hexagonal TiMo<sub>3</sub>N<sub>4</sub> [P6<sub>3</sub>/mmc, No. 194], S atom occupying a N lattice site (S<sub>N</sub>) (next to 6 Mo), 1 of 16 replaced by MS-PBEl → density of states N(E) averaged over approximately E<sub>F</sub> ± 0.4 eV 0.493 states/eV per atom
Sc4PdIn3 [P4/mmm] by DFT-HSE06 → density of states N(E) averaged over approximately E<sub>F</sub> ± 0.4 eV 0.539 states/eV per atom
hexagonal Ta<sub>2</sub>Nb<sub>2</sub>MoP<sub>5</sub> [P-6m2, No. 187], Bi atom occupying a Ta lattice site (Bi<sub>Ta</sub>), 1 of 6 replaced by DFT-HSE06 → density of states N(E) averaged over approximately E<sub>F</sub> ± 0.4 eV 0.271 states/eV per atom
trigonal GeSi<sub>3</sub>C<sub>3</sub>Sn [P3m1, No. 156], P atom occupying a Si lattice site (P<sub>Si</sub>) (site 2 of 6), x_P = 16.7% by SCAN → density of states N(E) averaged over approximately E<sub>F</sub> ± 0.4 eV 0.135 states/eV per atom